We ran r²SCAN on Pb3SnSeTe2S (Pmm2) (-0.8% biaxial strain in the (001) plane) (remark: doubtful: the cell may not be fully relaxed) and found that its V/N is 31 A^3/atom.
We ran PET-MAD-S 1.6 (machine-learned potential) on HfTiAsB (P63mc) and found that its V/N is 16 A^3/atom.
We ran PBEsol on NbPt2Al (Fm-3m) and found that its V/N is 16 A^3/atom.
When Sc4Fe (I4/m) (+1.5% strain applied along the [001] axis) is calculated with r²SCAN, the V/N is 21 A^3/atom.
We ran PET-MAD-S 1.6 (machine-learned potential) on CrV3P4 (Pm) ((001)-plane biaxial strain: -1%) and found that its V/N is 13 A^3/atom.
We ran optB88-vdW on Zr3S4Te2 (C2/m) and found that its V/N is 27 A^3/atom.
We ran PET-OMat-S (machine-learned potential) on PtInGa (P4/nmm) and found that its V/N is 20 A^3/atom.
We ran PET-MAD-S 1.6 (machine-learned potential) on GaAl3N2P2 (P3m1) and found that its V/N is 15 A^3/atom.